## Mg2SnGeO6 (Cm), -0.8% biaxial strain in the (100) plane
rigid-ion Morse (force field) results
V/N: 11.8 Å³/atom

## cubic Cs₃Sb, -1% uniaxial strain along [110]
r²SCAN results
total energy per atom referenced to zero strain: 0.186 meV per atom
uniaxial stress (tension positive): -0.105 GPa

## intermetallic MnFe₂Co₄Ni₅ (Pmmm, No. 47)
MEAM (force field) results
V/N: 11.3 Å³/atom

## lithium bismuth niobium oxide (Li₂BiNbO₆) (R3, No. 146)
GGA-PBE results
electron effective mass: 0.77 m_e